r2SCAN run on tetragonal NiPd11Tl4H3 (P4mm, No. 99) finished: bulk modulus = 150 GPa
r2SCAN+DMFT at 600 K with a fixed double counting, paramagnetic run on monoclinic Ac4Fe4NiGe7 (Cm, No. 8), double counting: fixed, bands: r2scan, kelvin: 600 finished: paramagnet's gap by DMFT = 0.0 eV, paramagnet's largest lasting local moment along one axis by DMFT = 1.46 μB, largest instantaneous local moment along one axis by DMFT = 2.23 μB
r2SCAN run on rhombohedral Ca3As2 (R-3c, No. 167) finished: net magnetic moment = 0.00 μB/atom
r2SCAN+U run on Cr3WO6 (R3) finished: density = 7.04 g/cm³, energy above competing phases = 83 meV/atom